First-principles data

ScMg$_{4}$Sr (F$\bar{4}$3m) (+1.6% [110] uniaxial strain) was studied in AM05, where its volume equals 27 Å³ per atom. Within r2SCAN, Si$_{3}$GeN$_{4}$O$_{2}$ (P1) is found to have a calculated band gap of 4.9 eV. Cs$_{3}$H$_{2}$F (Immm) ((001)-plane biaxial strain: +0.75%) was studied in r2SCAN, where its volume equals 30 Å³ per atom. InAlCu$_{4}$Sc$_{6}$ (I4/mmm) was studied in PBEsol, where its volume equals 18 Å³ per atom. Ga$_{2}$AlCo$_{3}$ (P$\bar{3}$m1) was studied in PET-OMAD-S (machine-learned potential), where its transverse speed of sound in a polycrystal equals 3.068 km/s and its elastic Debye temperature equals 454.3 K. Co6Zn3Si2Ge (Cmmm) was studied in MACE-MPA-0 (machine-learned potential), where its shear modulus (Hill average) equals 74.37 GPa, its Young's modulus (Hill average) equals 196.6 GPa, its highest zone-centre vibration of the computed cell equals 349.5 cm⁻¹, its energy of mixing from Co2ZnSi and Co2ZnGe in the P4/mmm structure equals 6.959 meV/atom, its Poisson's ratio (Hill average) equals 0.322 and its longitudinal speed of sound in a polycrystal equals 5.874 km/s. BaIr2Cu (R3m) (-3.6% biaxial strain in the (0001) plane) was studied in PBEsol (remark: without LO-TO splitting), where its highest zone-center phonon frequency equals 241 cm⁻¹. ZnCd$_{2}$Mg$_{2}$Te$_{5}$ (R3m) was studied in LDA, where its mean electron effective mass equals 0.09 electron masses.